DFT results

We ran rev-vdW-DF2//r2SCAN+rVV10 on initially clean amorphous InGaZnO4 after adsorption of 7.7 HCl/nm² (simulation cell with a 1.16 nm² cross-section parallel to the surface) (remark: a rebuilt layer, which a real surface needn't reach; one patch of a glass that a learned potential made) and found that its ΔV_vac relative to the unmodified surface, referenced to the bulk-like potential in the slab interior is 0.39 eV. We ran ωB97M-V/SMD//B3LYP-D4 on hydrolysis of the Si–Ge bond in the SiGe cluster model Si(GeH3)(OH)2-GeH3 by H2O in aqueous solution (model with 4 extra explicit waters, reacting associatively in pure water) (remark: this method missed its lab check; the change with temperature is unreliable; ωB97M-V's barriers for Ge and SiGe are far above those from measured etch rates) and found that its Gibbs free energy barrier at 80 °C (largest rise from the reactants or any preceding minimum) is 79.9 kJ/mol, its base-10 logarithm of the per-bond Eyring rate (s⁻¹) in neat water at 80 °C is 1.0, its Gibbs free energy barrier at 160 °C (largest rise from the reactants or any preceding minimum) is 95.5 kJ/mol and its base-10 logarithm of the per-bond Eyring rate (s⁻¹) in neat water at 160 °C is 1.4. We ran ωB97X-D3(BJ) on the product complex of the gas-phase protolysis Sc(MeCp)3 + CH3OH → Sc(CH3O)(MeCp)2 + MeCpH (singlet; MeCpH: 1-methylcyclopentadiene) and found that its H-C bond distance (bond that forms during the reaction) is 1.10 angstrom and its Mayer bond order of the new H–C bond made by the reaction is 0.89. When the H-transfer step from adsorbed CH2CH to the Rh(100) surface, CH2CH* → C2H2* + H* is calculated with optB88-vdW//rev-vdW-DF2 (remark: the same calculation in rev-vdW-DF2 missed its lab check), the activation barrier relative to the adsorbed reactant is 0.12 eV. We ran r2SCAN+rVV10 on a Cl atom (in Cl2Ge; bonded to Ge; one of 2 alike) of the adsorbed product of the step O-H* + O-GeCl3* → (O)2GeCl2* + HCl (earlier: GeCl4 binds at O-H and loses Cl as HCl) on amorphous SiO2 with 4.1 OH per nm² (coverage 0.69 per nm²) (remark: one small patch, and a learned potential made the glass; the surface is metastable, as it has a lower form; the product may have lower forms) and found that its length of the Cl–Ge bond is 2.11 angstrom and its height along the surface normal, measured from the adsorbate-free slab's topmost heavy atom is -0.7 angstrom. We ran PBEsol on HSE06 geometries on an In antisite on the P site in InP (indium phosphide) (charge +2, spin 1, about C3v symmetry, nucleus: P with 4 In at 2.55 to 2.56 Å, 8.15 Å from the atom with the most spin, mean of 3 alike) (remark: the ground state is unsure; the isotropic part lacks core polarization; in a test radical the isotropic part was over 25% off the all-electron value) and found that its ³¹P Fermi contact hyperfine constant is 8.21 MHz and its ³¹P anisotropic hyperfine coupling constant b (A∥ = a + 2b) is 2.31 MHz. When a complex of C at the O position and Mg at the Hf position in monoclinic HfO2 (charge 0, spin 1, on the O site with 3 Hf at a mean 2.08 Å, about C1 symmetry, nucleus: O with 4 Hf at 2.10 to 2.28 Å, 2.59 Å from the atom with the most spin) is calculated with HSE (remark: the ground state is unsure), the ¹⁷O HFC principal value Aii (lowest in magnitude) is -10.3 MHz, the intermediate-magnitude principal value of the ¹⁷O hyperfine tensor is -10.4 MHz, the principal component of A(¹⁷O) with the largest absolute value is -19.6 MHz and the core spin-polarisation contribution to A_iso(¹⁷O) is 2.07 MHz. We ran HSE06 on r2SCAN geometries on an H atom (neighbours Zn at 1.59 Å (which has 3 O), In at 1.86 Å (4 O); nearest O at 2.27 and 2.51 Å) at an O vacancy with one H 2.9 Å away (charge 0; as H on metal; the missing O was bonded to 3 In and 1 Zn; the metals nearest to the vacant site are In at 2.1 Å, In at 2.2 Å, Zn at 2.3 Å, In at 2.3 Å and In at 3.6 Å) in amorphous mixed oxide of indium, gallium and zinc in the atomic proportions 4:1:1 (remark: a learned potential made the glass; it may ionize in a larger cell; this form is never the stable one in HSE06) and found that its local s spin magnetization inside the PAW sphere is 0.006 electrons. We ran LAK on r2SCAN+rVV10 geometries on 2H-WS2:Ru (P63/mmc, [Ru] = 7.7×10²⁰ cm⁻³, 4.17% of W sites) (bulk, neutral dopants in a periodic supercell, pristine r2SCAN+rVV10 lattice constants, C2v site symmetry, SOC neglected) (remark: not checked against measurements; another form is close in energy, and other methods may prefer it) and found that its energy shift on doping of the lowest component of the split conduction band minimum is -0.387 eV, its spectral weight of the lowest level formed by splitting of the conduction band edge Ec is 10 %, its doping-induced shift of the second-lowest level of the split conduction band edge is -0.211 eV, its spectral weight of the second-lowest level formed by splitting of the conduction band edge Ec is 10 %, its energy shift upon doping of the third-lowest level of the split conduction band minimum is -0.022 eV and its share of spectral weight in the third-lowest sublevel of the split CBM is 36 %. When Cu on Zn's site next to Na on Zn's site in wurtzite ZnO in P63mc (charge 0, spin 1, about Cs symmetry, nucleus: Zn with 4 O at 1.95 to 2.04 Å, 3.23 Å from the atom with the most spin, mean of 2 alike) is calculated with PBEsol on HSE06 geometries, the ⁶⁷Zn quadrupolar coupling constant CQ is 10.3 MHz and the N↑ − N↓ in the atom's Voronoi cell is 0.010 electrons. When CHCCHCC(a) → CHCCCC(a) + H(a) on RuAl(110)-Al/Ru is calculated with rev-vdW-DF2 (remark: not checked against measurements), the reaction energy with each species adsorbed separately is 0.68 eV. When a complex of S at the N position and the N vacancy in GaN (gallium nitride) (N↑ − N↓ equivalent to 1 μB at q = +1 and 0 μB at q = 0) is calculated with HSE (remark: such values missed their lab check), the emission linewidth at 0 K for hole capture by the 0 charge state is 0.39 eV. When a complex of Be at the Ga position and Mg at the Ga position in monoclinic Ga2O3 (most favourable atomic arrangement for each defect charge) is calculated with HSE (remark: the pair may not be bound; not checked against measurements), the change in charged-state formation energy at EF = VBM, q = -2, hydrostatic ΔV/V = -1.5% is -59 meV, the change in charged-state formation energy at EF = VBM, q = -2, hydrostatic ΔV/V = +1.5% is 43 meV, the formation enthalpy change of the defect in charge state -2 with -2% equibiaxial strain in the (001) plane, Fermi energy at the valence-band edge is -114 meV, the formation enthalpy change of the defect in charge state -2 with +2% equibiaxial strain in the (001) plane, Fermi energy at the valence-band edge is -134 meV, the formation energy change ΔE_form at the VBM for defect charge -2 (uniaxial stress ∥ [100], -1% strain) is 6 meV and the formation energy change ΔE_form at the VBM for defect charge -2 (uniaxial stress ∥ [100], +1% strain) is -14 meV. When the reaction SiH3CH3* → CH3* + SiH3* on Ni/Si-terminated NiSi(111) precovered with 1.9 Me-amd per nm² (1.54 nm² cell, Me-amd: N,N'-dimethylacetamidinate) is calculated with RPBE//rev-vdW-DF2 (remark: not checked against measurements; the layer rearranges into a higher form than its reference, and a lower one may exist; the search may have missed a lower arrangement of the layer), the reaction energy with each species adsorbed separately is -1.67 eV. We ran LAK on r2SCAN geometries on a Zn atom (bonded to 3 O; to 4 O without the defect; 1.91 Å from the defect) at an O vacancy (charge 0; the missing O was bonded to 1 Ga and 3 Zn; nearest metals Ga at 1.6 Å, Zn at 1.7 Å, Zn at 1.9 Å, Zn at 2.4 Å and Zn at 3.4 Å) in amorphous mixed oxide of indium, gallium and zinc in the atomic proportions 2:1:3 (remark: such values missed their lab check; a learned potential made the glass) and found that its nuclear quadrupole coupling constant C_Q of ⁶⁷Zn is 17.2 MHz. When oxygen vacancy near the a-La2O3/a-HfO2 interface (5.4 Å into the amorphous HfO2 from interface 1, total charge +1, reaction: H in the O vacancy → the vacancy + H on a nearby anion) is calculated with HISS (remark: one path at one site in one model; a higher saddle may be missing; not checked against measurements), the forward activation energy is 3.54 eV and the reverse activation energy is 0.78 eV. We ran PBEsol on r2SCAN geometries on one impact of a neutral 25 eV H atom on clean (100) surface of silicon with buckled dimers in a p(2×2) arrangement (at normal incidence, lateral offsets 1.79 Å from Si at the top and 0.84 Å from Si 1.4 Å down from the top, surface at 0 K) (remark: not checked against measurements; the pseudopotentials make the closest collision's repulsion too low; a longer run might end differently; one trajectory, not a mean; too near zero to tell its sign) and found that its post-impact energy of the relaxed slab and all species leaving it, kinetic energy excluded, with respect to the original slab and the isolated projectile is 0.17 eV. When decohesion at a (100) layer of tantalum atoms substituting for copper in Cu in Fm-3m (Γ_Ta = 3.92 nm⁻² (1 per 4 primitive 2D cells), cell charge q = 0, cleaved between atomic planes spaced by 1.79 Å) is calculated with r²SCAN, the rigid decohesion energy at an opening of 2.2 Å is 3.557 J/m² and the unrelaxed cleavage energy at full separation is 3.944 J/m². When the etch step *Mo + *OH + HCl(g) → *Mo-Cl + H2O(g) (HCl turning OH into H2O; once the site has reacted with 1 HCl) on Mo(110) with O chemisorbed in threefold hollow sites at θ_O = 0.5 ML, (2×1) (simulation cell with a 1.12 nm² cross-section parallel to the surface) is calculated with RPBE//r2SCAN+rVV10 (remark: not checked against measurements; other bonds change too), the lowest reaction energy found among the sites, separated reactants to separated products is -0.53 eV. When the band of the bend of OH bonded to three Al (the lower in wavenumber of 2 such; one mode per cell) at the reacting site after the step O-SiMe3* + AlMe3 → O-AlMe2* + SiMe4 (earlier: SiMe3(NMe2) binds at O-H and loses NMe2 as HNMe2) on hydroxylated α-Al2O3(0001) (15.3 bridging OH/nm²) (cell covering 1.4 square nanometres) is calculated with GGA-PBEsol (remark: not checked against measurements; the product may have lower forms; less sure, as it couples to atoms that were held), the integrated IR absorption intensity per cell, polarised along the surface normal is 17 km/mol. When cyclic C(CH2O)CHCHCHCH adsorbed on the Ir(100) surface is calculated with RPBE//rev-vdW-DF2 (remark: the same calculation in rev-vdW-DF2 missed its lab check), the formation energy referenced to gas-phase H2O, CH4 and H2 is 6.78 eV. We ran HISS on interstitial H near the interface of Al2O3 on Si(001) (7.9 Å into the Si from interface 2, the lower (001) face of Si against Al2O3, bonded to 2 Si at charge +1, bonded to 1 Si at charge -1) (remark: one site in one model; a metastable level in HSE06; the same calculation in HSE06 missed its lab check) and found that its 0/-1 trap level above the silicon valence band edge is 0.99 eV. When the reaction SiCl4 → SiCl3* + Cl* (dissociative adsorption) on uncovered Pt(111) surface (cell cross-section 1.07 nm² parallel to the surface) is calculated with RPBE//r2SCAN+rVV10 (remark: not checked against measurements; its electronic state is in doubt), the precursor-state adsorption energy before reaction (negative = bound) is 1.21 eV, the reaction energy ΔE, separated reactants → product is 0.32 eV and the energy of reaction from isolated reactants to product, at the best site identified is 0.14 eV. When interstitial H near the interface of SiO2 on Si0.75Ge0.25(110) strained to Si (9.4 Å into the Si0.75Ge0.25 from interface 2, bonded to 1 Ge + 1 Si at charge +1, bonded to 1 Si at charge -1) is calculated with HSE (remark: one site in one model; a metastable level; includes a wider rearrangement of the stack; this method missed its lab check), the Et − Ev (+1/0), Si0.75Ge0.25 is 0.71 eV, the thermodynamic transition level (+1/0), energy below the conduction band edge of Si0.75Ge0.25 is 0.18 eV, the (+1/0) charge transition level above the VBM of amorphous SiO2 is 4.56 eV and the trap level (+1/0) below EC of a-SiO2 is 2.91 eV. We ran rev-vdW-DF2//r2SCAN+rVV10 on the etch step (*Si)3CH + I(g) → (*Si)3C• + HI(g) (I• taking H) on 4H-SiC(000-1), with one H on each top C atom (0.98 nm² cell) (remark: r2SCAN+rVV10 missed its lab check on barriers; no saddle was found; on the hexagonally stacked one of this polytype's two terraces; semilocal DFT tends to lower or remove radicals' barriers; the gas has taken charge in one state, which semilocal DFT tends to put too low) and found that its activation barrier relative to the adsorbed state is 1.77 eV. We ran GGA-PBEsol on the band of the O-H stretch of hydrogen-bonded OH bonded to three Mg (the lower in wavenumber of 2 such; one mode per cell) at the reacting site after the step O-H* + Hf(NMe2)4 → O-Hf(NMe2)3* + HNMe2 on hydroxylated MgO(111) with 13.1 bridging OH groups per nm² (cell covering 0.9 square nanometres) (remark: such values missed their lab check in r2SCAN+rVV10; the product may have lower forms) and found that its wave number (harmonic) is 3194 cm^-1. When Ti-O bond scission by aqueous OH⁻ in Ti(OSiH3)2(OH)-OSiH3 (a model cluster for Ti silicate) (explicit solvation by 3 extra waters, 1 molar etchant, hydrolytic mechanism) is calculated with ωB97M-V/SMD//B3LYP-D4 (remark: this method missed its lab check; the metal has fewer neighbors than in many solids, so may react far more easily than its film; the metal may hold too few waters; ωB97M-V's barriers on metals are below measured ones; forms with a further bridge, which can be much lower, were left out), the Gibbs free energy barrier at 25 °C (largest rise from the reactants or any preceding minimum) is 30.0 kJ/mol and the per-bond log10 TST rate (rate in s⁻¹) for 1 M etchant at T = 25 °C is 7.5. We ran GGA-PBEsol on CdSe (cadmium selenide) in P63mc (WZ, (0001)[2-1-10] shear loading, other σij = 0) and found that its true shear stress at a shear strain of 1.4% is 0.18 GPa, its true shear stress at a shear strain of 3.5% is 0.45 GPa, its true shear stress at a shear strain of 7% is 0.88 GPa, its true shear stress at a shear strain of 10.5% is 1.28 GPa, its true shear stress at a shear strain of 14% is 1.64 GPa and its true shear stress at a shear strain of 17.5% is 1.93 GPa. When the reaction S-S + CH3OH → S-OCH3 + H-S of one molecule with one S-S bond in GeS2 in non-crystalline form (one bond, 2.06 Å, low-TS site, attacked S: 1 S, 1 Ge, leaving S: 1 S, 1 Ge, at 100° to the bond) is calculated with r2SCAN+rVV10 (remark: a learned potential made the glass), the ZPE correction to the energy of the reactant complex (relative to the isolated molecule and pristine glass) is 0.03 eV. When helium trapped by the aluminum vacancy in Ti2AlC (titanium aluminum carbide) in P63/mmc (He at a site neighboring 3 Ti) is calculated with r²SCAN (remark: not checked against measurements), the vacancy trapping energy of interstitial helium neglecting zero-point energy (positive when trapping is favorable) is 1.81 eV and the interstitial He–vacancy binding energy including zero-point energy (positive = attractive) is 1.82 eV. We ran harmonic transition-state theory on optB88-vdW//rev-vdW-DF2 on the reaction Co(CH2CHCH)(CO)3* → Co(CO)3* + CH2CHCH* on Co/Si-terminated CoSi2(110) (remark: the same calculation in rev-vdW-DF2 missed its lab check on barriers; further bonds break past the saddle) and found that its 200 °C forward rate constant, log10(k/s⁻¹) is 11.7, its 300 °C forward rate constant, log10(k/s⁻¹) is 12.0, its 400 °C forward rate constant, log10(k/s⁻¹) is 12.2 and its lg(k_rev/s⁻¹) at 300 °C, site-normalised, unit coverages is -0.4. We ran HSE06 (partly with r2SCAN force constants) + T-matrix on Fe at the In position in bixbyite In2O3 in Ia-3 (indium site with S6 site symmetry, charge +2, 3 unpaired electrons) (remark: not checked against measurements; the defect's scattering is probably a little low; a charged defect's resonance can depend on the cell's size; leaves out scattering by the defect's spin or reorientation; the change in the bonds probably reaches beyond the atoms calculated) and found that its lowest resonance frequency of phonon scattering from scattering phase shifts, sharp and broad resonances alike is 4.0 THz.